With PBEsol, we obtain for the ReCr2O6(101) surface (No. 136) (8.0-Å-thick slab) a γ_surf of 1.48 J/m^2.

Calculations on the FePt4Pd4(110) surface (No. 139) (11.6-Å-thick slab) with HSE06 (remark: doubtful: it includes the strain energy of another functional's geometry) yield a γ_surf of 1.67 J/m^2.

Calculations on the Y3PtGa3Sn2(10-10) surface (No. 189) (18.8-Å-thick slab) with r2SCAN yield a γ_surf of 0.72 J/m^2.

With HSE06, we obtain for the VAlO3(100) surface (No. 11) (19.6-Å-thick slab) (remark: not the ground state) a γ_surf of 1.57 J/m^2.